We ran r²SCAN+rVV10 on an unsupported (010) nanosheet comprising 6 cationic layers of m-HfO<sub>2</sub> (P21/c) (1 O replaced by NH on each surface per 26 Å² cell) (remark: not checked against measurements) and found that its surface stress along the 5.09 Å cell edge (tensile positive) is 0.43 N/m, its in-plane surface stress normal to the 5.09 Å lattice vector (positive = tensile) is 4.42 N/m and its magnitude of the shear component of the surface stress along the 5.09 Å axis is 0.99 N/m.